Calculated properties

At the r2SCAN+rVV10 on rescaled r2SCAN geometries level, C trapped at a vacancy of Ru in RuTi (space group Pm-3m) (C next to 1 Ru and 4 Ti, including the vacancy's formation, C taken from diamond, removed Ru referred to the pure element) (remark: not checked against measurements) shows a heat of solution without zero-point correction of 3.46 eV. At the RPBE on r2SCAN geometries level, a Mg-for-Al substitution in rhodium aluminide (RhAl) (space group Pm-3m, #221) (Δμ_i ≤ 0 and vacancy E_f ≥ 0 as the only bounds on the rich limits, no limits from other compounds) (remark: not checked against measurements) shows a solution energy of Mg under Rh-rich conditions, relative to bulk Mg of -1.37 eV and a solution energy of Mg under Al-rich conditions, relative to bulk Mg of 0.22 eV. At the r²SCAN level, a Fe-for-Si substitution in trimolybdenum silicide (Mo3Si) (space group Pm-3n, #223) (Δμ_i ≤ 0 and vacancy E_f ≥ 0 as the only bounds on the rich limits, no limits from other compounds) (remark: not checked against measurements) shows a solution energy of Fe under Mo-rich conditions, relative to bulk Fe of 0.34 eV and a solution energy of Fe under Si-rich conditions, relative to bulk Fe of 1.66 eV. According to r²SCAN, Bi on N's site in Ta4N5 (space group I4/m) (the lowest of the inequivalent sites, rich limits set by the pure elements or spontaneous vacancies, ignoring other compounds) (remark: not checked against measurements) has a solution energy of Bi under Ta-rich conditions, relative to bulk Bi of 7.02 eV and a solution energy of Bi under N-rich conditions, relative to bulk Bi of 8.59 eV.